| Formula | Symmetry | Case | Method | Remark | Result | measured |
|---|---|---|---|---|---|---|
| C14 TiMn₂ | - | - | revPBE | - | DOS within ~0.4 eV of EF 1.323 states/eV per atom | - |
| Nb4AlC3 | P63/mmc | at 2 GPa | GGA-PBEsol | - | DOS within ~0.4 eV of EF 0.286 states/eV per atom | - |
| hexagonal MoP₂ (molybdenum diphosphide) | P6₃/mmc, no. 194 | - | GGA-PBEsol | - | DOS within ~0.4 eV of EF 0.743 states/eV per atom | - |
| orthorhombic Nb1 Se8 W3 | Imm2, no. 44 | at 2 gigapascals | GFN1-xTB (tight binding) | - | DOS within ~0.4 eV of EF 0.302 states/eV per atom | - |
| trigonal Bi1 C2 Ta1 | P3m1, no. 156 | - | r2SCAN meta-GGA | - | DOS within ~0.4 eV of EF 0.301 states/eV per atom | - |
| monoclinic Mo3 Re1 S4 Te4 | Pm, no. 6 | at 0.5 gigapascals | GGA-PBEsol | - | DOS within ~0.4 eV of EF 0.351 states/eV per atom | - |
| orthorhombic Ge3 Pd8 Si1 | Pmm2, no. 25 | at 4 gigapascals | GGA-PBEsol | - | DOS within ~0.4 eV of EF 0.439 states/eV per atom | - |
| tetragonal Hf1 Mn2 O9 Sr3 | P4mm, no. 99 | - | r2SCAN+rVV10 | - | DOS within ~0.4 eV of EF 0.279 states/eV per atom; maximum atom-resolved spin moment 2.775 μB | - |
| hexagonal S3 Se1 Zr2 | P6̄m2, no. 187 | - | vdW-DF-cx | doubtful | DOS within ~0.4 eV of EF 0.260 states/eV per atom | - |
| tetragonal Hg3 Mn1 | P4/mmm, no. 123 | - | GGA-PBE | - | DOS within ~0.4 eV of EF 0.461 states/eV per atom; maximum atom-resolved spin moment 4.503 μB | - |
| Cd3Pr | R-3m | -1% biaxial strain in the (0001) plane | DFT-LDA | doubtful | DOS within ~0.4 eV of EF 2.280 states/eV per atom | - |
| tetragonal Mn1 Ni1 Sb1 | I4̄m2, no. 119 | - | GGA-PBEsol | not the ground state | DOS within ~0.4 eV of EF 0.564 states/eV per atom; maximum atom-resolved spin moment 3.576 μB | Mn1 Ni1 Sb1 (half-Heusler, F-43m): ordered moment 3.85 μB (for Mn, spin moment only, XMCD sum rules) |
| tetragonal Ge1 Si1 Sn2 Te8 | P4̄2m, no. 111 | - | GGA-PBE | - | DOS within ~0.4 eV of EF 0.589 states/eV per atom | - |
| trigonal C1 Ge2 Si2 Sn1 | P3m1, no. 156 | at 15 gigapascals | r2SCAN meta-GGA | - | DOS within ~0.4 eV of EF 0.132 states/eV per atom | - |
| hexagonal B1 Co4 Lu1 | P6/mmm, no. 191 | spin polarization neglected | GGA-PBEsol | - | DOS within ~0.4 eV of EF 1.411 states/eV per atom; energy relative to the ferromagnetically initialized state 33.33 meV per Co atom | - |
| hexagonal Al2 B3 N6 Sc1 | P6̄m2, no. 187 | constrained to the GaAl₂B₃N₆ lattice | DFT-LDA | - | DOS within ~0.4 eV of EF 0.152 states/eV per atom | - |
| hexagonal As1 Ga3 N2 | P6₃mc, no. 186 | constrained to the Ga₃N₂P lattice | PW91 | - | DOS within ~0.4 eV of EF 0.095 states/eV per atom | - |
| Cu6SeTe5 | P3m1 | at 1.5 GPa | revPBE+D3(BJ)+SOC | - | DOS within ~0.4 eV of EF 0.365 states/eV per atom | - |
| CrTaNbC3 | Amm2 | no spin | RPBE | - | DOS within ~0.4 eV of EF 0.683 states/eV per atom | - |
| monoclinic Co8 Ge1 Si3 | Pm, no. 6 | ferromagnetic configuration | GGA-PBEsol | - | DOS within ~0.4 eV of EF 0.996 states/eV per atom; spin polarization near EF -7.29 %; maximum atom-resolved spin moment 0.353 μB | - |
| tetragonal C1 N1 Zr2 | P4/mmm, no. 123 | shear strain of +3.6% between the [110] and [001] directions | r2SCAN meta-GGA | - | DOS within ~0.4 eV of EF 0.249 states/eV per atom; strain energy Es 8.470 meV/atom; shearing stress (τ) 5.949 GPa | - |
| monoclinic Mo2 N6 Nb1 Zr3 | Cm, no. 8 | (010)-plane biaxial strain: +1% | GGA-PBEsol | - | DOS within ~0.4 eV of EF 0.344 states/eV per atom; strain energy Es 3.973 meV/atom; average in-plane normal stress (+ tensile, − compressive) 5.680 GPa | - |
| Hf3ReS8 | P-6m2 | at 1.5 GPa | GGA-PBE | doubtful | DOS within ~0.4 eV of EF 0.284 states/eV per atom | - |
| hexagonal Fe1 S6 Ta3 | P6₃22, no. 182 | uniaxially strained by -1.5% along [0001] | GGA-PBEsol | - | DOS within ~0.4 eV of EF 0.361 states/eV per atom; spin polarization near EF 2.47 %; maximum atom-resolved spin moment 0.309 μB; strain energy Es 2.236 meV/atom; σ_uniaxial (tensile > 0) -2.868 GPa | - |